Calculated properties

DFT (r2SCAN) gives Sr2ZrPt3Sb4 (space group P-4m2) (+1.2% biaxial strain in the (001) plane) a lattice parameter a of 4.669 Å, a cell parameter along the c axis of 11.29 Å, a crystallographic density Dx of 9.030 g/cm3, an average nearest-neighbour interatomic distance of 2.890 Å, a minimum distance from Pt to its nearest neighbors of 2.688 Å and a maximum first-shell bond length around platinum of 2.836 Å. SevenNet-l3i5 (machine-learned potential) gives BaAl₂Mn₂O₈ (space group P3̄, no. 147) a V/N of 16.6 Å³ per atom. DFT (r2SCAN) predicts that Sr₄PSbICl (space group P1̄, no. 2) (ordered P1̄ structure) has a crystallographic density Dx of 3.837 g/cm3, an average nearest-neighbour interatomic distance of 3.122 Å, a lattice parameter a of 9.351 Å, a length of lattice vector b of 9.447 Å and a cell parameter along the c axis of 10.33 Å. rMS-RPBEl gives Pb3RuFe2O9 (space group P4/mmm) (remark: doubtful: the cells may be in different spin or electronic states, so their differences needn't come from the stated change) a magnetic moment per atom of 0.60 Bohr magnetons per atom. DFT (LDA) gives Ba₂CoOsO₆ (space group I4/mmm, no. 139) (remark: not the ground state) a DOS near EF (about ±0.4 eV) of 0.690 states/eV per atom, a DOS spin polarization near EF of 3.51 % and a maximum local spin moment of 2.516 μ_B. PBEsol+DMFT predicts that PdS₅ (space group C2/m, no. 12) has a maximum long-time d-shell magnetic moment in the paramagnetic phase of 0.000 μ_B and a max. instantaneous d moment of 0.823 μ_B. r2SCAN+D3(BJ) predicts that O₂ClF (space group Cc, no. 9) (remark: doubtful: two programs disagree under rev-vdW-DF2) has a V/N of 15.2 Å³ per atom. hybrid DFT (HSE06) gives NiRu₆Al (space group P4/mmm, no. 123) (at the lattice parameters of NiCu₆Al) a calculated VBM–CBM gap of 0.00 eV. hybrid DFT (HSE06) predicts that Sc₃Ag₃VS₈ (space group R3̄m, no. 166) has a calculated VBM–CBM gap of 0.00 eV. B3LYP gives RbCaVI₂Cl₄ (space group C2, no. 5) (ferromagnetically ordered) a magnetic moment per atom of 0.22 Bohr magnetons per atom. SG4 predicts that Ti3Ga4 (space group Immm) has a V/N of 15.5 Å³ per atom. MACE-MPA-0 (machine-learned potential) predicts that Zr₂VW₃ (space group P4/mmm, no. 123) has a heat of formation of 0.16 eV/atom. DFT-PBEsol gives Tl₂Ni₃Se₄ (space group Fmmm, no. 69) (remark: doubtful: it relaxed to a cell whose proportions differ from the given one's by over 8%) a heat of formation of -0.29 eV/atom. DFT (r2SCAN) predicts that BaSiO3 (space group R-3m) (-0.75% biaxial strain in the (0001) plane) has a V/N of 11.7 Å³ per atom. PET-MAD-S 1.6 (machine-learned potential) predicts that Ta₃MoC₄ (space group R3̄m, no. 166) has a bulk elastic modulus of 265 GPa. DFT (r2SCAN) predicts that Mn₄FeIr₃ (space group I4/mmm, no. 139) has a min. optical phonon freq. at Γ (imag. as negative) of 108.9 1/cm.